{"formula": "LiNbCl6", "sg": "R-3", "case": "Ti on Nb's site", "xc": "DD-RSH-CAM", "remark": "The perfect crystal gains by a distortion that a defect or a carrier set off in another calculation, so it is probably unstable at 0 K, and these numbers are for the undistorted form", "transition level ε(+/-) measured from the VBM [eV]": 1.76, "transition level ε(+/-) measured down from the CBM [eV]": 2.51}
{"formula": "tetragonal CuIn2AsTe2", "sg": "I-4m2", "case": "(001) facet, terminated by half a layer of Cu over Te, from the bulk band edges", "xc": "HSE06", "ionization energy [eV]": 5.06}
{"formula": "rhombohedral Sc4RhPt2Zn", "sg": "R-3m", "case": "(10-11) facet, terminated by half a layer of Zn over Sc", "xc": "r2SCAN", "vacuum work function [eV]": 3.40}
{"formula": "Mg2Ir5SiB2", "sg": "P4/mbm", "case": "(110) surface, ending in half a plane of Si over 2 Ir", "xc": "r2SCAN", "vacuum work function [eV]": 4.58}
{"formula": "orthorhombic ordered In0.5Al0.5Cl2", "sg": "Pnma", "case": "(210) facet, terminated by Cl over Cl and Cl, from the bulk band edges", "xc": "HSE06", "conduction band minimum below the vacuum level [eV]": 2.56}
{"formula": "monoclinic Li4InAsO6", "sg": "C2", "case": "lithium vacancy defect (v_Li), 2a site at (0, 0.29, 0)", "xc": "r2SCAN with HSE06 band edges", "remark": "further charges may be stable", "zero-phonon line (ZPL) for electron capture at q = 0 [eV]": 3.58, "lattice reorganization energy λ (e⁻ capture, initial q = 0) [eV]": 1.52, "mean energy of the phonons coupled to electron capture by a center of charge 0 [meV]": 64, "lower bound on the Huang–Rhys factor S for electron capture in charge state 0": 23.6, "classical barrier for electron capture by multiphonon emission at a center of charge 0 [eV]": 0.70, "PL peak position for radiative electron capture by the 0 charge state [eV]": 2.06}
{"formula": "beta-Mg2P2O7", "sg": "C2/m", "case": "copper at the magnesium position (Cu_Mg)", "xc": "HSE06", "transition level ε(0/-) measured from the VBM [eV]": 4.09, "transition level ε(0/-) measured down from the CBM [eV]": 3.40}
{"formula": "cubic RbCdF3", "sg": "Pm-3m", "case": "(110) facet, terminated by half a layer of F over RbCdF, from the bulk band edges", "xc": "HSE06", "ionization energy [eV]": 8.45}